- tetragonal LaSc2In3 [#123], Ta atom occupying a Sc lattice site (TaSc), 1-in-8 replacement: vdW-DF-cx (remark: doubtful: it includes the strain energy of another functional's geometry) substitutional energy 2.3 eV
- orthorhombic PdGa3(100) surface [#63], 6.8 Å thick layer: r²SCAN+SOC (remark: doubtful) density of states within about 0.2 eV of the Fermi energy 0.284 states/eV per atom
- Y3Co [Pnma], (001) surface, 15.4 Å film: DFT-PBEsol theoretical E_gap 0.0 eV; vs expt.: bulk Y3Co (Pnma): band gap 0 eV (a metal, no gap)
- Au3Ag6In2, (001) slab, thickness ≈ 10 Å, indices referred to the ordered cell: DFT-PBEsol work function Φ 4.4 eV
- monoclinic RbAgInCl6(100) surface [#5], 3.5 Å thick layer: DFT (LDA) density of states within about 0.2 eV of the Fermi energy 0.388 states/eV per atom
- monoclinic Cd4HgS4Te(010) surface [#8], 8.4 Å thick layer: HISS theoretical smallest valence-to-conduction band gap at the same k-point 2.626 eV
- tetragonal Ti4Fe(101) surface [#87], 11.0 Å thick layer: DFT-PBEsol work function Φ 3.3 eV
- cubic TiFeCuAl(110) surface [#216], 4.1 Å thick layer: DFT (LDA) density of states within about 0.2 eV of the Fermi energy 1.101 states/eV per atom
- MgBiS2Br, (100) slab, thickness ≈ 13 Å, indices referred to the ordered cell: MS-PBEl electron affinity 3.8 eV
- cubic MgRuNiGa(110) surface [#216], 8.4 Å thick layer: DFT-HSE06 theoretical E_gap 0.0 eV
- PrAgSb2 [P4/nmm], (100) surface, 4.3 Å film: DFT-PBEsol work function Φ 4.1 eV
- monoclinic Hf2CoNiSi2Ge2 [#6]: DFT (LDA) density of states within about 0.4 eV of the Fermi energy 0.422 states/eV per atom